Simulation summary

orthorhombic BN in Amm2; DFT-r2SCAN; formation energy per atom: -1.2 eV/atom; vs expt.: BN (hexagonal, P63/mmc): formation enthalpy -60.2 kcal/mol (298 K, fluorine combustion calorimetry)
trigonal SiBCP in P3m1; DFT-r2SCAN; formation energy per atom: -0.3 eV/atom
orthorhombic AlBS3 in Cmc2_1; DFT-r2SCAN; formation energy per atom: -0.8 eV/atom
monoclinic CoTiTa2O8 in C2/m; r2SCAN+U; formation energy per atom: -2.9 eV/atom
orthorhombic GdInWO6 in Pna2_1; DFT-r2SCAN; formation energy per atom: -2.7 eV/atom
orthorhombic Li4Fe2TeO8 in Pbam; r2SCAN+U; formation energy per atom: -1.8 eV/atom
triclinic MnSiP5 in P1; DFT-PBEsol; formation energy per atom: -0.3 eV/atom
Gd2Ni2O7 in Fd-3m; DFT-r2SCAN; formation energy per atom: -2.2 eV/atom
monoclinic ordered In0.125Ga0.875N in Cm; r2SCANh; formation energy per atom: -0.6 eV/atom
monoclinic Ir2Pt3P10 in P2_1/c; DFT-r2SCAN; formation energy per atom: -0.8 eV/atom
CrOs3B8 in P63/mmc; DFT-r2SCAN; formation energy per atom: -0.3 eV/atom
rhombohedral Si2O3Br2 in R3; DFT-r2SCAN; formation energy per atom: -2.2 eV/atom
O'3-NaNiO2; r2SCAN+U; formation energy per atom: -1.4 eV/atom
ScTiH4 in P4/mmm; r2SCAN+rVV10; formation energy per atom: -0.7 eV/atom
tetragonal Ba3Pb4Zr2O7S4 in I4/mmm; DFT-r2SCAN; formation energy per atom: -2.3 eV/atom
hexagonal Fe3AlTe2 in P6_3/mmc; DFT-r2SCAN; formation energy per atom: -0.1 eV/atom